Calculated properties

r²SCAN predicts that tetragonal Pu3Zn22 (I41/amd) has a nearest-neighbour Zn–Zn distance of 2.52 Å and a nearest-neighbour bond length d(Pu–Zn) of 3.04 Å.
r2SCAN+U predicts that NdCdCr2O8 (I-4m2) has a nearest-neighbour bond length d(Cr–O) of 1.65 Å, a nearest-neighbour bond length d(Nd–O) of 2.37 Å and a nearest-neighbour bond length d(Cd–O) of 2.40 Å.